PBEsol gives Al1 Cl6 V1 [R3̄] a mixing enthalpy with respect to R3̄c VCl₃ and R3̄c AlCl₃ of 21.30 meV/atom, a VRH Poisson's ratio of 0.178, an isotropic aggregate V_P of 5.277 km s⁻¹, a v_t (polycrystal) of 3.302 km s⁻¹ and a θ_D from the mean sound velocity of 397.6 K.